Within DFT-LDA, Al1 Ga2 O6 Sc1 (No. 146) (R3 order with 88% unlike pairs) (remark: doubtful: it includes the strain energy of another functional's geometry) is found to have a total energy with respect to the R3 configuration with 75% unlike-atom pairs of 5.111 meV/atom. Ba4CaO5 (I4/mmm) (+1.6% biaxial strain in the (100) plane, other dimensions held) was studied in rigid-ion Morse (force field), where its strain energy per atom equals 4.311 meV/atom and its average of the two in-plane principal stresses (tension taken as positive) equals 2.129 GPa. Within HSE06@PBE, In2GaAlN4 (Pc) (+0.8% biaxial strain in the (001) plane) is found to have a calculated electronic band gap of 1.9 eV. Within GGA-PBEsol, Y3AlO6 (Cm) (+2.4% biaxial strain in the (001) plane) is found to have a strain energy per atom of 5.780 meV/atom and an average of the two in-plane principal stresses (tension taken as positive) of 2.376 GPa.